Within ωB97M-V//ωB97X-D3(BJ), the gas-phase protolysis SiH2(CH3)2 + H2 → SiH3CH3 + CH4 is found to have a heat of reaction ΔH at 298 K of -14.0 kJ mol⁻¹, a ΔGr at 1 bar and 100 °C of -19.4 kJ mol⁻¹, a ΔGr at 1 bar and 200 °C of -20.2 kJ mol⁻¹, a ΔGr at 1 bar and 300 °C of -20.7 kJ mol⁻¹ and a ΔGr at 1 bar and 400 °C of -20.9 kJ mol⁻¹.
Within r2SCAN with HSE06 band edges, interstitial Mo in rutile TiO2 (P42/mnm) (remark: a lower state may be missing; an unsure finite-size correction; the guest may have taken a host atom's site; such peaks were too low in GaN) is found to have a PL peak position for radiative hole capture by the +4 charge state of 1.53 eV.
A substitutional osmium impurity at the indium site (Os_{In}) in zinc-blende indium phosphide (net spin 0 μB at charge +1 and 1 μB at charge 0) was studied in HISS, where its offset ΔQ of the potential energy curve minima for charge states +1 and 0 equals 2.44 amu^½ Å and its maximum atomic displacement between charge states +1 and 0 equals 0.13 angstrom.
Al on Hf's site next to Y on Hf's site in monoclinic HfO2 (P21/c) (charge -1, spin 1/2, about C1 symmetry, nucleus: Al with 6 O at 1.85 to 2.16 Å, part of the defect, 1.88 Å from the atom with the most spin) was studied in HSE06 (remark: this charge is never the stable one), where its aluminum-27 nuclear quadrupole coupling eQV_zz/h equals -3.37 MHz, its ηQ equals 0.38, its Voronoi spin population of the atom equals -0.005 electrons, its spin-up minus spin-down s occupation in the atom's PAW sphere equals -0.002 electrons, its p-orbital spin population in the atom's PAW sphere equals -0.003 electrons and its Nd↑ − Nd↓ in the atom's PAW sphere equals -0.001 electrons.
An interstitial zinc atom (Zn_{i}) in cubic cadmium telluride was studied in DD-RSH-CAM (remark: a lower state may be missing; spin-orbit coupling matters here, and is left out; a charge may not be stable; this method missed its lab check), where its trap level Et − Ev (2+/1+) equals 1.54 eV, its trap depth Ec − Et (2+/1+) equals 0.42 eV, its trap level Et − Ev (1+/0) equals 1.56 eV and its trap depth Ec − Et (1+/0) equals 0.40 eV.
a Ga vacancy near the SiO2 interface on both polar faces of Al0.25Ga0.75N (5.8 Å into the Al0.25Ga0.75N from interface 1, the metal face, (0001), of Al0.25Ga0.75N against SiO2, at a site bonded to 4 N, Fermi level at the VBM of Al0.25Ga0.75N, against α-Ga) was studied in HISS (remark: one site in one model; the defect moves or rebonds away from this site; not converged with the cell's size; an unsure charge correction; a hybrid's energy for a metal is a doubtful reference; not checked against measurements), where its defect formation energy E_f for q = +4 equals 3.50 eV.
Within harmonic transition-state theory on RPBE//rev-vdW-DF2, the reaction HCHO* → HCO* + H* on Mo(110) precovered with 4.5 N(CH3)2 per nm² (1.12 nm² cell) (remark: the layer rearranges into a higher form than its reference, and a lower one may exist) is found to have a log10 k_fwd (s⁻¹) at 200 °C of 8.2, a log10 k_fwd (s⁻¹) at 300 °C of 9.0, a log10 k_fwd (s⁻¹) at 400 °C of 9.6 and a lg(k_rev/s⁻¹) at 300 °C, site-normalised, unit coverages of 4.3.
Interstitial C in HfSiO4 (I41/amd) (in the lowest form on its migration path) was studied in HSE06 (remark: a rival form or path lies close; not checked against measurements), where its lowest of the three principal elastic dipole components, charge +4, Fermi level pinned to the VBM (positive = lattice dilation) equals 9.0 eV, its middle eigenvalue of the elastic dipole tensor, charge state +4, EF at the valence band maximum (positive for lattice expansion) equals 13.3 eV and its highest principal component of the elastic dipole tensor, P_max (charge state +4, Fermi level at the valence band maximum, positive for expansion of the host) equals 23.0 eV.
Within rev-vdW-DF2, the reaction Hf(N(CH3)2)3* → Hf(N(CH3)2)2* + N(CH3)2* on Si-terminated HfSi(210) (axes b < c < a) (remark: this method missed its lab check; the saddle has no imaginary mode on a rigid slab) is found to have a reaction barrier measured from the adsorbed reactant of 1.38 eV.
An O atom (neighbours Ga at 1.86 Å (which has 4 O), Ga at 1.88 Å (4 O), Ga at 1.96 Å (3 O); 2.9 Å from the defect) at an O vacancy (charge 0; the missing O was bonded to 3 Ga; nearest metals Ga at 1.4 Å, Ga at 1.5 Å, Ga at 2.3 Å, Ga at 2.7 Å and Ga at 3.4 Å) in amorphous indium-gallium oxide (1:5 In:Ga) (1 eV broadening, energy scale calibrated to ZnO's measured peak) was studied in r2SCAN with half a core hole (remark: such values missed their lab check; a learned potential made the glass; includes a lasting rearrangement of the glass), where its onset energy of the oxygen K-edge NEXAFS spectrum at the 0.25 Mb level equals 533.06 eV, its absorption-weighted mean photon energy ⟨E⟩ at the O K edge from 528 to 548 eV equals 539.06 eV, its X-ray absorption peak energy Ep (O K edge, 1st of 3 peaks) equals 535.6 eV, its absorption peak position E_peak at the O K edge (peak 2 of 3) equals 537.4 eV and its O K-edge XANES peak position (peak 3 of 3) equals 545.7 eV.
An ordered monolayer of the carboxylic acid C9H18O2 (R-COOH → RCOO* + ½ H2, R = octyl) on bare Ti(0001) (4.49 molecules per nm², 1 per cell) was studied in BEEF-vdW on rev-vdW-DF2 geometries (remark: not checked against measurements; r2SCAN+rVV10's magnetism here may be an artefact; a carboxylate has bent over, and binds through its carbon too; without spin, though the layer may be magnetic), where its ΔE_rxn per molecule (vs uncoated surface + gas, negative if favourable) equals -4.79 eV.
Within HSE06, a substitutional cadmium impurity at the aluminum site (Cd_{Al}) in sapphire (alumina) (charge +1, spin 1, about C3 symmetry, nucleus: O with 3 Al at 1.84 to 1.96 Å and 1 Cd at 2.04 Å, 2.8 Å from the atom with the most spin, mean of 3 alike) is found to have an isotropic ¹⁷O hyperfine constant A_iso of -13.0 MHz, an anisotropic ¹⁷O hyperfine coupling constant b (A∥ = a + 2b) of -19.9 MHz, an electric quadrupole interaction constant eQV_zz/h of O-17 of -4.94 MHz, a ηQ of 0.59, a Voronoi spin population of the atom of 0.225 electrons and a spin-up minus spin-down s occupation in the atom's PAW sphere of 0.005 electrons.
Within r2SCAN, an O atom (bonded to 1 In, 1 Ga and 2 Zn; to 2 In, 1 Ga and 2 Zn without the defect; 2.73 Å from the defect) at interstitial H (charge -1; as H on metal; nearest metals Zn at 1.7 Å, In at 1.8 Å, Zn at 2.8 Å, Ga at 3.1 Å and In at 3.2 Å) in amorphous mixed oxide of indium, gallium and zinc in the atomic proportions 3:1:1 (remark: not checked against measurements; a learned potential made the glass; usually not the lowest form at this charge; without the cell's charged background, about 0.2 eV higher per unit of positive charge; with the core hole its sign may differ) is found to have an initial-state ΔBE(O 1s) vs. the O mean in the defect-free film of -0.14 eV and an initial-state contribution to the O 1s binding energy shift, referenced to the same atom with no defect present of 0.06 eV.
Within r2SCAN, C-for-Si substitutional defect at the coincidence heterointerface between C54 TiSi2(001) and N-terminated TiN(111) (one solute atom per 1.38 nm², matched at 7:19 surface cells, rotated by 4.2°, TiN strained by -3.1% and -3.6%, with a the shortest axis and c the longest) (remark: this method missed its lab check; an idealized interface, with no sites tried inside the TiN; the host has moments that may be an artifact; the conductor would break within itself first; the fracture surfaces are metastable) is found to have a Δ(2γ_int) per solute atom in the Rice-Wang model, solute on the TiSi2 fracture surface (negative = embrittling) of -0.36 eV and a change in interfacial work of separation ΔW_sep per area, solute on the TiSi2 side after fracture of -0.04 J/m².
Within harmonic transition-state theory on rev-vdW-DF2, the reaction Ir(MeCp)(cod)* → Ir(cyclo[C(CH2)CHCHCHCH])(cod)* + H* on Ir(211) precovered with 7.7 O per nm² (1.82 nm² cell, cod: 1,5-cyclooctadiene) (remark: this method missed its lab check on clean surfaces' barriers; an adsorbed state may be short-lived; may be too fast, as any rise to the separated fragments isn't counted) is found to have a log10 k_fwd (s⁻¹) at 200 °C of 0.9, a log10 k_fwd (s⁻¹) at 300 °C of 2.6 and a log10 k_fwd (s⁻¹) at 400 °C of 3.8.
O at an interstitial site in amorphous In-Ga-Zn oxide (In:Ga:Zn = 4:2:3 at. ratio) (at a site where it rests at charge 0 as a peroxide ion, with O bonded to In at 2.14 Å, In at 2.25 Å, In at 2.34 Å, and O bonded to In at 2.15 Å) was studied in HSE06 (relaxed in HSE06) (remark: a learned potential made the glass; not checked against measurements, and a related check on crystals missed; one site in one model; includes a lasting rearrangement of the glass), where its U_eff equals -0.70 eV.